| formula | space group | case | theory | remark | result |
|---|---|---|---|---|---|
| Y2RuF2 (1 0 0) surface | I4/mmm | film thickness 7.0 Å | DFT (PBEsol) | - | average nearest-neighbour interatomic distance 2.367 angstrom; slab thickness d between the centres of the outermost atoms 7.173 angstrom; minimum distance between any two atoms 2.192 angstrom |
| Ba2AuO2I (11-20) surface | R-3m | film thickness 4.3 Å | HSE06 hybrid DFT | - | average nearest-neighbour interatomic distance 2.378 angstrom; slab thickness d between the centres of the outermost atoms 2.871 angstrom; minimum distance between any two atoms 1.986 angstrom |
| PdAg3 (10-10) surface | P6_3/mmc | film thickness 9.8 Å | r2SCAN meta-GGA | - | average nearest-neighbour interatomic distance 2.812 angstrom; slab thickness d between the centres of the outermost atoms 8.064 angstrom; minimum distance between any two atoms 2.795 angstrom |
| Ba2CaS3 (1 0 0) surface | Immm | film thickness 6.4 Å | HSE06 hybrid DFT | - | average nearest-neighbour interatomic distance 2.949 angstrom; slab thickness d between the centres of the outermost atoms 4.374 angstrom; minimum distance between any two atoms 2.755 angstrom |
| LaTaGe (1 0 0) surface | P4/nmm | film thickness 8.1 Å | r2SCAN meta-GGA | - | average nearest-neighbour interatomic distance 2.811 angstrom; slab thickness d between the centres of the outermost atoms 6.511 angstrom; minimum distance between any two atoms 2.629 angstrom |
| YScSe2 (11-20) surface | P-3m1 | film thickness 9.5 Å | r2SCAN meta-GGA | - | average nearest-neighbour interatomic distance 2.715 angstrom; slab thickness d between the centres of the outermost atoms 7.933 angstrom; minimum distance between any two atoms 2.595 angstrom |
| In2GaTe2Se (1 0 0) surface | Imm2 | film thickness 4.2 Å | r2SCAN meta-GGA | - | average nearest-neighbour interatomic distance 2.733 angstrom; slab thickness d between the centres of the outermost atoms 2.985 angstrom; minimum distance between any two atoms 2.542 angstrom |
| Mg2Zn3STe4 (11-20) surface | R3m | film thickness 8.6 Å | r2SCAN meta-GGA | - | average nearest-neighbour interatomic distance 2.543 angstrom; slab thickness d between the centres of the outermost atoms 7.349 angstrom; minimum distance between any two atoms 2.364 angstrom |
| CaSnN2 (10-10) surface | R-3m | film thickness 9.5 Å | r2SCAN meta-GGA | - | average nearest-neighbour interatomic distance 2.222 angstrom; slab thickness d between the centres of the outermost atoms 8.526 angstrom; minimum distance between any two atoms 2.075 angstrom |
| LaRhGe (1 1 0) surface | I4_1md | film thickness 4.6 Å | r2SCAN meta-GGA | - | average nearest-neighbour interatomic distance 2.508 angstrom; slab thickness d between the centres of the outermost atoms 3.140 angstrom; minimum distance between any two atoms 2.386 angstrom |
| NiAgCu2 (1 0 0) surface | I4/mmm | film thickness 7.5 Å | r2SCAN meta-GGA | - | average nearest-neighbour interatomic distance 2.512 angstrom; slab thickness d between the centres of the outermost atoms 5.963 angstrom; minimum distance between any two atoms 2.452 angstrom |
| V3Mo2Cr4 (10-10) surface | P-3m1 | film thickness 10.8 Å | r2SCAN meta-GGA | - | average nearest-neighbour interatomic distance 2.438 angstrom; slab thickness d between the centres of the outermost atoms 9.435 angstrom; minimum distance between any two atoms 2.326 angstrom |
| Hf2MoSi2 (1 0 0) surface | P4/mbm | film thickness 9.9 Å | r2SCAN meta-GGA | - | average nearest-neighbour interatomic distance 2.554 angstrom; slab thickness d between the centres of the outermost atoms 8.634 angstrom; minimum distance between any two atoms 2.407 angstrom |
| TiTe | P4/nmm | sheet, 2 layers | r²SCAN+D3(BJ) | - | average nearest-neighbour interatomic distance 2.810 angstrom; thickness excluding van der Waals radii 11.23 angstrom; mean interlayer spacing ⟨d⟩ 7.130 angstrom |
| MnRhP (0 1 0) surface | Pnma | film thickness 3.6 Å | DFT (PBEsol) | - | average nearest-neighbour interatomic distance 2.335 angstrom; slab thickness d between the centres of the outermost atoms 1.824 angstrom; minimum distance between any two atoms 2.325 angstrom |
| CsScMnBr6 (11-20) surface | P312 | film thickness 13.6 Å | HSE06 hybrid DFT | - | average nearest-neighbour interatomic distance 2.707 angstrom; slab thickness d between the centres of the outermost atoms 13.31 angstrom; minimum distance between any two atoms 2.436 angstrom |
| V2Ru2Ga | Cmcm | (110) surface, 11.9 Å film | r2SCAN meta-GGA | - | average nearest-neighbour interatomic distance 2.461 angstrom; slab thickness d between the centres of the outermost atoms 11.27 angstrom; minimum distance between any two atoms 2.266 angstrom |
| K2VBr6 | - | (111) film, about 12 Å thick (on the ordered crystal's own axes), with Cs for the outermost K | DFT (PBEsol) | - | average nearest-neighbour interatomic distance 2.710 angstrom; thickness excluding van der Waals radii 8.851 angstrom; first-neighbor distance from a substitutional site to the film's host atoms 3.594 angstrom |
| NbMo4 (1 0 0) surface | I4/m | film thickness 3.5 Å | r2SCAN meta-GGA | - | average nearest-neighbour interatomic distance 2.437 angstrom; slab thickness d between the centres of the outermost atoms 1.907 angstrom; minimum distance between any two atoms 2.388 angstrom |
| MnNiSTe | R3m | atomically thin sheet, N = 3 layers | r²SCAN+rVV10 | doubtful | average nearest-neighbour interatomic distance 2.327 angstrom; thickness excluding van der Waals radii 15.71 angstrom; mean interlayer spacing ⟨d⟩ 6.233 angstrom |
| La3Ta2N6 | - | thin film exposing the (101) face, thickness of about 12 Å, with substitution of the outermost Ta by Sb | DFT (PBEsol) | - | average nearest-neighbour interatomic distance 2.124 angstrom; thickness excluding van der Waals radii 11.73 angstrom; first-neighbor distance from a substitutional site to the film's host atoms 2.042 angstrom |
| Ta2RuNiSn2 (1 1 0) surface | I-42d | film thickness 4.3 Å | r2SCAN meta-GGA | - | average nearest-neighbour interatomic distance 2.470 angstrom; slab thickness d between the centres of the outermost atoms 2.701 angstrom; minimum distance between any two atoms 2.363 angstrom |
| molybdenum dioxydichloride | Cc | atomically thin sheet, N = 2 layers | r²SCAN+rVV10 | - | average nearest-neighbour interatomic distance 1.949 angstrom; thickness excluding van der Waals radii 11.37 angstrom; mean interlayer spacing ⟨d⟩ 6.899 angstrom |
| Sc2Cu2Zn3 (1 0 0) surface | C2/m | film thickness 4.2 Å | r2SCAN meta-GGA | - | average nearest-neighbour interatomic distance 2.487 angstrom; slab thickness d between the centres of the outermost atoms 2.377 angstrom; minimum distance between any two atoms 2.471 angstrom |